Calculated properties

Within TPSS, TaVNb<sub>2</sub>O<sub>10</sub> (space group Pm, No. 6) (remark: doubtful: it includes the strain energy of another functional's geometry) is found to have an enthalpy of mixing ΔH<sub>mix</sub> from the P2/m end members TaNbO<sub>5</sub> and VNbO<sub>5</sub> of 2.773 meV per atom.